Computed values

Cl adatom on the Se side of free-standing monolayer Janus 2H-MoSSe; r2SCAN+rVV10 (remark: not checked against measurements); binding energy of the free neutral atom to the sheet (positive if bound) 0.98 eV
an adatom of Sb on free-standing monolayer GaSe; r2SCAN+rVV10 (remark: not checked against measurements); binding energy of the free neutral atom to the sheet (positive if bound) 0.20 eV
In adsorbed on free-standing monolayer 1T-SnSe2; HSE06 (remark: depends on the cell's size; not checked against measurements); binding energy of the free neutral atom to the sheet (positive if bound) 2.26 eV
single nickel adatom on a free-standing 2H-WSe2 monolayer compressed biaxially by 2%; rev-vdW-DF2 (remark: not checked against measurements); binding energy of the free neutral atom to the sheet (positive if bound) 2.68 eV